DFT results

Within DFT-r2SCAN, CaSiN2 (calcium silicon nitride) (Pbca, orthorhombic) is found to have a shear modulus of 88 GPa and a Young's modulus of 219 GPa.
Within DFT-r2SCAN, Nb2N (diniobium nitride) (P-3m1, trigonal) is found to have a shear modulus of 113 GPa and a Young's modulus of 293 GPa.
BaCuZn12 (Fm-3c) was studied in DFT-r2SCAN, where its shear modulus equals 63 GPa and its Young's modulus equals 152 GPa.
Within DFT-r2SCAN, NaErO2 (C2/c, monoclinic) is found to have a shear modulus of 71.1 GPa and a Young's modulus of 175 GPa.